DFT results

Within PET-OMAD-S (machine-learned potential), monoclinic Nb$_3$VMo$_2$Al$_2$ (space group C2, No. 5) is found to have a volume per atom of 15.7 A^3/atom. Within DFT-PBEsol, delta-AuSn (space group P63/mmc) is found to have a density of electronic states g(E) within roughly 0.4 eV on either side of the Fermi level of 0.336 states/eV per atom. Within DFT-HSE06, hexagonal Ta$_4$AlB$_{10}$ (space group P6/mmm, No. 191) is found to have an E$_{form}$ of -0.59 eV atom⁻¹. Within HSE06+D3(BJ), a 2D slab of monoclinic MoVS$_3$Se (space group Pm, No. 6) (1 layer) (remark: doubtful: it includes the strain energy of another functional's geometry) is found to have an E$_{form}$ of -0.80 eV atom⁻¹. Within DFT (LDA), bromine at the sulfur position (4-fold site) in rhombohedral Rh$_3$S$_8$ (space group R$\bar{3}$, No. 148) (1 in 24) (remark: doubtful: it includes the strain energy of another functional's geometry) is found to have a ΔE$_{sub}$ of 1.00 eV. Si substituting for Sb in Au2Sb (space group P63/mmc) (1 in 8) was studied in rMS-RPBEl, where its density of electronic states g(E) within roughly 0.4 eV on either side of the Fermi level equals 0.364 states/eV per atom. monoclinic Cu$_2$RuPtZn (space group C2, No. 5) was studied in DFT-HSE06, where its theoretical energy gap equals 0.00 eV. trigonal BaTa$_2$O$_6$ (space group P$\bar{3}$1m, No. 162) was studied in MACE-MPA-0 (machine-learned potential), where its isotropic shear modulus μ (Hill approximation) equals 39.76 GPa, its Young's modulus E in the Hill approximation equals 103.5 GPa, its C11 equals 208.3 GPa, its C12 equals 106.4 GPa, its C13 equals 37.79 GPa and its C33 equals 94.15 GPa. Silver at the gold position (6-fold site) in monoclinic Au$_3$Sb$_2$ (space group P2$_1$/c, No. 14) (1 in 18) was studied in rev-vdW-DF2 (remark: doubtful: it includes the strain energy of another functional's geometry), where its ΔE$_{sub}$ equals 0.57 eV. Lutetium at the titanium position in ilmenite-type NiTiO$_3$ (1 in 8) was studied in r²SCAN+rVV10 (remark: not the ground state), where its total magnetic moment per cell equals 15 μB and its largest local spin magnetic moment μ$_{spin}$ equals 1.641 μB. Within BEEF-vdW, aluminum at the tin position in tetragonal Sn$_2$Si$_5$Ge$_7$ (space group I$\bar{4}$m2, No. 119) (1 in 4) is found to have a theoretical widest band gap in the vicinity of the Fermi level of 0.250 eV and a theoretical energy gap between occupied and unoccupied states of 0.000 eV. A neutral hydrogen vacancy defect in trigonal BaAlSnH (space group P3m1, No. 156) (36-atom cell, from the pure elements) was studied in DFT (LDA) (remark: doubtful: it includes the strain energy of another functional's geometry), where its defect formation energy equals 0.92 eV.